First-principles data

At the vdW-DF-cx level, BaZn2Al (space group R3m) shows a near-Fermi-level density of states (DOS, window half-width ≈ 0.2 eV) of 0.736 states/eV per atom and a ⟨vF⟩ of 3.875 10⁵ m/s. At the SevenNet-l3i5 (machine-learned potential) level, a (100)-oriented surface of monoclinic AlFe6Ga2 (space group C2/m) (3.9 Å film) (remark: doubtful: the cells may differ in a second way, such as a distortion that only some of them made, so their differences needn't come from the stated change) shows a surface energy per unit area of 1.83 J m⁻². At the HSE06 level, trigonal Au2BiCu2Sn3 (space group P3m1) (remark: doubtful: it includes the strain energy of another functional's geometry) shows a formation energy from the elements of -0.05 eV/atom. At the HSE06 level, a neutral C vacancy (next to 6 Hf) in rhombohedral C3Hf4MoN2 (space group R-3m) (30-atom cell) shows a near-Fermi-level density of states (DOS, window half-width ≈ 0.4 eV) of 0.241 states/eV per atom. At the PBEsol level, a (110)-oriented surface of orthorhombic Se3Sn2Sr (space group Pmc21) (11.3 Å film) shows a theoretical direct band gap of 0.677 eV. At the PBEsol level, a neutral Si vacancy (site 1 of 3) in Si5GeSn4 (space group I-4m2) (30-atom cell, from the pure elements) shows an energy of formation of 1.55 eV. At the r2SCAN level, Y-site Ta in monoclinic Ag6MgY (space group C2/m) (1 in 4) shows a near-Fermi-level density of states (DOS, window half-width ≈ 0.4 eV) of 0.343 states/eV per atom. According to vdW-DF2, a (110)-oriented surface of tetragonal InRh5Sc4 (space group P4/mmm) (9.1 Å film) has a work function of 4.40 eV.